PET-OMat-S (machine-learned potential) gives HgZnSn₂Sb₄ (space group I4̄, no. 82) an elastic stiffness coefficient c44 of 23.09 GPa, a Voigt-Reuss-Hill Poisson ratio ν_VRH of 0.310, a polycrystalline P-wave velocity of 3.096 km/s, a S-wave velocity of the polycrystalline material of 1.623 km/s and a Debye characteristic temperature from elastic data of 165.9 K.
PET-OMat-S (machine-learned potential) gives In2AlN2As (space group P3m1) an elastic stiffness coefficient c44 of 20.40 GPa, a Voigt-Reuss-Hill Poisson ratio ν_VRH of 0.365, a theoretical Vickers hardness (H_v, empirical model) of 3.907 GPa, a polycrystalline P-wave velocity of 4.695 km/s, a S-wave velocity of the polycrystalline material of 2.163 km/s and a Debye characteristic temperature from elastic data of 276.9 K.
MACE-MPA-0 (machine-learned potential) predicts that MnNi₅ (space group P4/mmm, no. 123) (remark: not the ground state) has an elastic stiffness coefficient c44 of 124.2 GPa, a Voigt-Reuss-Hill Poisson ratio ν_VRH of 0.279, a polycrystalline P-wave velocity of 5.746 km/s, a S-wave velocity of the polycrystalline material of 3.179 km/s and a Debye characteristic temperature from elastic data of 471.7 K.
PET-OMat-S (machine-learned potential) gives B₂NP (space group P4̄m2, no. 115) an elastic stiffness coefficient c44 of 227.3 GPa, a Voigt-Reuss-Hill Poisson ratio ν_VRH of 0.164, a theoretical Vickers hardness (H_v, empirical model) of 29.39 GPa, a polycrystalline P-wave velocity of 12.39 km/s, a S-wave velocity of the polycrystalline material of 7.857 km/s and a Debye characteristic temperature from elastic data of 1248 K.
PET-OMAD-S+D3(BJ) (machine-learned potential) predicts that CuInSnS₄ (space group I4̄, no. 82) has an elastic stiffness coefficient c44 of 30.14 GPa, a Voigt-Reuss-Hill Poisson ratio ν_VRH of 0.282, a polycrystalline P-wave velocity of 3.705 km/s, a S-wave velocity of the polycrystalline material of 2.040 km/s and a Debye characteristic temperature from elastic data of 242.7 K.
SevenNet-l3i5 (machine-learned potential) predicts that Ti₄ZrCu (space group P4/mmm, no. 123) (remark: doubtful: it relaxed to a cell whose proportions differ from the given one's by over 8%) has an elastic stiffness coefficient c44 of 28.25 GPa, a Voigt-Reuss-Hill Poisson ratio ν_VRH of 0.429, a polycrystalline P-wave velocity of 4.873 km/s, a S-wave velocity of the polycrystalline material of 1.719 km/s and a Debye characteristic temperature from elastic data of 224.3 K.
PET-OMAD-S (machine-learned potential) gives InAl₅As₆ (space group R3, no. 146) an elastic stiffness coefficient c44 of 28.37 GPa, a Voigt-Reuss-Hill Poisson ratio ν_VRH of 0.281, a theoretical Vickers hardness (H_v, empirical model) of 5.042 GPa, a polycrystalline P-wave velocity of 5.182 km/s, a S-wave velocity of the polycrystalline material of 2.858 km/s and a Debye characteristic temperature from elastic data of 330.2 K.
PBEsol predicts that Ag₂HgSiTe₄ (space group I4̄2m, no. 121) has an elastic stiffness coefficient c44 of 21.50 GPa, a maximum phonon frequency at Γ (simulation cell) of 340.6 cm⁻¹, a Voigt-Reuss-Hill Poisson ratio ν_VRH of 0.361, a polycrystalline P-wave velocity of 3.245 km/s, a S-wave velocity of the polycrystalline material of 1.513 km/s and a Debye characteristic temperature from elastic data of 162.1 K.
MACE-MPA-0 (machine-learned potential) predicts that Ca₈Pd₃Au (space group P422, no. 89) has an elastic stiffness coefficient c44 of 12.84 GPa, a Voigt-Reuss-Hill Poisson ratio ν_VRH of 0.289, a polycrystalline P-wave velocity of 3.679 km/s, a S-wave velocity of the polycrystalline material of 2.003 km/s and a Debye characteristic temperature from elastic data of 217.5 K.
PBEsol gives VRuRhZn (space group F4̄3m, no. 216) an elastic stiffness coefficient c44 of 111.2 GPa, a Voigt-Reuss-Hill Poisson ratio ν_VRH of 0.322, a polycrystalline P-wave velocity of 6.126 km/s, a S-wave velocity of the polycrystalline material of 3.142 km/s and a Debye characteristic temperature from elastic data of 444.9 K.
PET-MAD-S 1.6 (machine-learned potential) gives CaMg₂AsBi (space group P3m1, no. 156) an elastic stiffness coefficient c44 of 32.12 GPa, a Voigt-Reuss-Hill Poisson ratio ν_VRH of 0.232, a polycrystalline P-wave velocity of 4.139 km/s, a S-wave velocity of the polycrystalline material of 2.444 km/s and a Debye characteristic temperature from elastic data of 270.1 K.
PET-MAD-S 1.6 (machine-learned potential) predicts that Bi₂AsS (space group R3̄m, no. 166) (remark: doubtful: it relaxed to a cell whose proportions differ from the given one's by over 8%) has an elastic stiffness coefficient c44 of 34.20 GPa, a Voigt-Reuss-Hill Poisson ratio ν_VRH of 0.346, a polycrystalline P-wave velocity of 3.356 km/s, a S-wave velocity of the polycrystalline material of 1.629 km/s and a Debye characteristic temperature from elastic data of 183.1 K.
SevenNet-0 (machine-learned potential) gives MgLaSn (space group I4/mmm, no. 139) an elastic stiffness coefficient c44 of 13.16 GPa, a Voigt-Reuss-Hill Poisson ratio ν_VRH of 0.346, a polycrystalline P-wave velocity of 3.607 km/s, a S-wave velocity of the polycrystalline material of 1.751 km/s and a Debye characteristic temperature from elastic data of 190.5 K.
r²SCAN gives In4AsSb3 (space group P-4m2) an elastic stiffness coefficient c44 of 29.84 GPa, a Voigt-Reuss-Hill Poisson ratio ν_VRH of 0.288, a theoretical Vickers hardness (H_v, empirical model) of 3.463 GPa, a polycrystalline P-wave velocity of 3.716 km/s, a S-wave velocity of the polycrystalline material of 2.029 km/s and a Debye characteristic temperature from elastic data of 209.0 K.
PET-OMAD-S (machine-learned potential) gives defect chalcopyrite ZnGa2Te4 (space group I-4) an elastic stiffness coefficient c44 of 27.88 GPa, a maximum phonon frequency at Γ (simulation cell) of 212.6 cm⁻¹, a Voigt-Reuss-Hill Poisson ratio ν_VRH of 0.239, a polycrystalline P-wave velocity of 3.245 km/s, a S-wave velocity of the polycrystalline material of 1.900 km/s and a Debye characteristic temperature from elastic data of 202.9 K.
PBEsol gives LaScO₂ (space group R3̄m, no. 166) an elastic stiffness coefficient c44 of 42.94 GPa, a Voigt-Reuss-Hill Poisson ratio ν_VRH of 0.319, a polycrystalline P-wave velocity of 5.968 km/s, a S-wave velocity of the polycrystalline material of 3.080 km/s and a Debye characteristic temperature from elastic data of 382.6 K.
PET-OMat-S (machine-learned potential) predicts that Ti₄CuGa (space group I422, no. 97) has an elastic stiffness coefficient c44 of 40.67 GPa, a Voigt-Reuss-Hill Poisson ratio ν_VRH of 0.381, a polycrystalline P-wave velocity of 5.094 km/s, a S-wave velocity of the polycrystalline material of 2.232 km/s and a Debye characteristic temperature from elastic data of 296.5 K.
PET-OMat-S (machine-learned potential) predicts that SnGe₂SiS₈ (space group P4̄, no. 81) has an elastic stiffness coefficient c44 of 23.33 GPa, a Voigt-Reuss-Hill Poisson ratio ν_VRH of 0.181, a polycrystalline P-wave velocity of 3.537 km/s, a S-wave velocity of the polycrystalline material of 2.207 km/s and a Debye characteristic temperature from elastic data of 243.8 K.
MACE-MPA-0 (machine-learned potential) predicts that V3HfCN3 (space group I4mm) has an elastic stiffness coefficient c44 of 80.79 GPa, a Voigt-Reuss-Hill Poisson ratio ν_VRH of 0.300, a polycrystalline P-wave velocity of 7.029 km/s, a S-wave velocity of the polycrystalline material of 3.758 km/s and a Debye characteristic temperature from elastic data of 586.4 K.
SevenNet-l3i5 (machine-learned potential) predicts that MgCdPb₂As₄ (space group I4̄, no. 82) has an elastic stiffness coefficient c44 of 15.25 GPa, a Voigt-Reuss-Hill Poisson ratio ν_VRH of 0.381, a polycrystalline P-wave velocity of 3.383 km/s, a S-wave velocity of the polycrystalline material of 1.484 km/s and a Debye characteristic temperature from elastic data of 159.7 K.
HSE06 gives RuPdGaAl (space group F4̄3m, no. 216) an elastic stiffness coefficient c44 of 104.3 GPa, a Voigt-Reuss-Hill Poisson ratio ν_VRH of 0.318, a polycrystalline P-wave velocity of 5.801 km/s, a S-wave velocity of the polycrystalline material of 2.999 km/s and a Debye characteristic temperature from elastic data of 418.7 K.
PET-OMat-S (machine-learned potential) predicts that W₅Cr (space group P4/mmm, no. 123) has an elastic stiffness coefficient c44 of 118.2 GPa, a Voigt-Reuss-Hill Poisson ratio ν_VRH of 0.302, a polycrystalline P-wave velocity of 5.105 km/s, a S-wave velocity of the polycrystalline material of 2.716 km/s and a Debye characteristic temperature from elastic data of 362.7 K.
r²SCAN gives MgYPdAu (space group F4̄3m, no. 216) an elastic stiffness coefficient c44 of 13.41 GPa, a Voigt-Reuss-Hill Poisson ratio ν_VRH of 0.416, a polycrystalline P-wave velocity of 3.650 km/s, a S-wave velocity of the polycrystalline material of 1.385 km/s and a Debye characteristic temperature from elastic data of 173.2 K.
MACE-MPA-0 (machine-learned potential) gives Ca3Al4Ga2 (space group P-62m) an elastic stiffness coefficient c44 of 36.20 GPa, a Voigt-Reuss-Hill Poisson ratio ν_VRH of 0.246, a polycrystalline P-wave velocity of 5.280 km/s, a S-wave velocity of the polycrystalline material of 3.065 km/s and a Debye characteristic temperature from elastic data of 362.9 K.